{"formula": "reaction Ru(C2H5)Cp(CO)2* → Ru(C2H5)(CO)2* + (Cp)* on Ru(0001) precovered with 10.1 H per nm²", "case": "lateral cell area: 1.59 nm²", "xc": "rev-vdW-DF2", "remark": "the barrier may be too high, as the path starts above the reactants' lowest state; the search may have missed a lower arrangement of the layer; DFT didn't follow the whole path", "Ru–C distance in the transition state, breaking bond [Å]": 2.17, "transition-state imaginary-mode wavenumber with immobile slab atoms, sign dropped [1/cm]": 20, "q_Bader(ads) at the TS [e]": -0.72, "ΔZPE‡ (forward) [eV]": -0.06}